formula	symmetry	expt.	method	net spin moment [Bohr magnetons per atom]
TlSbO$_4$	Cmmm	-	r²SCAN+rVV10	0.00
PbInTi$_6$	P4/mmm	-	r²SCAN	0.08
LuSF	R$\bar{3}$m	-	GGA-PBE	0.00
Cr2VO6	Pna21	-	r²SCAN+U	0.56
PtNa$_2$H$_4$	I4/mmm	-	HSE	0.00
HfCsF$_5$	P4/mmm	-	PBE0	0.00
Mn2SiO4	I-4	-	r²SCAN	0.00
BeNi$_2$Si$_2$	P3m1	-	r²SCAN	0.00
Pt$_2$GeSiTe$_2$	P$\bar{1}$	-	r²SCAN+rVV10	0.00
Cu3Au-type Ni$_3$Mn	-	saturation moment per atom = 1.02 μB (atomically ordered)	r²SCAN	1.39
CsBr$_2$	I4/mmm	-	r²SCAN+rVV10	0.00
RbBeVS4	I-4	-	r²SCAN	0.00
Ca$_2$Ge$_2$Bi	P4/mbm	-	r²SCAN	0.00
Li$_2$KBP$_2$	I4/mmm	-	GGA-PBE	0.00
MnCuOF$_2$	P1	-	r²SCAN+rVV10	0.80
PdIrSe2	P42/m	-	r²SCAN	0.00
PaScF$_8$	P$\bar{4}$2c	-	r²SCAN	0.00
Sn$_2$YbEuLi$_4$	P4/mmm	-	r²SCAN	0.00
Ga$_2$PdGd	Cmcm	-	GGA-PBE	1.80
SnIrLu	P$\bar{6}$2m	-	GGA-PBE	0.00
Cs3MnFeS4	P1	-	GGA-PBE	0.00
MnLiTe$_2$	Cm	-	r²SCAN	0.00
Ir$_4$VTaMg$_2$	R$\bar{3}$m	-	GGA-PBE	0.21
Zn$_2$CuBS$_4$	I$\bar{4}$2m	-	HSEsol	0.00